Calculated properties

PBE predicts that CdZn₄S₄Te in R3m ((0001) in-plane biaxial strain of +2%) has a calculated lowest direct bandgap of 0.199 eV.

HSE06 predicts that PbCaTi₂O₆ in P4/mmm (using the PbCaZr₂O₆ cell parameters) has a calculated lowest direct bandgap of 2.889 eV.

HSE06@PBE predicts that Mg₂CdZnO₄ in Pm ((001) in-plane biaxial strain of -0.8%) has a calculated lowest direct bandgap of 2.775 eV.

Experimentally, unstrained SiC (cubic, F-43m) has a smallest direct gap of 6.0 eV (300 K). r²SCAN gives 2H-SiC in P63mc (-1% biaxial strain in the (11-20) plane) a calculated lowest direct bandgap of 4.349 eV.